* Ti4MgCd (space group Cmmm): AM05 (remark: doubtful: it includes the strain energy of another functional's geometry) alloy formation enthalpy from the I4/mmm parent compounds Ti2Mg and Ti2Cd -26.99 meV per atom